First-principles data

DFT-r2SCAN predicts that Ba6Pd3Au in P21/m has a plasma energy of 1.45 eV, an rms Fermi velocity ⟨v_F²⟩^(1/2) of 2.16 ×10⁵ m/s, a resistivity–mean free path product (ρλ) of 55.5 ×10⁻¹⁶ Ω m², a minimum unscreened plasma frequency of 1.15 eV, an ω_p,max of 1.69 eV and a ρλ along the most favorable axis of 44.0 ×10⁻¹⁶ Ω m².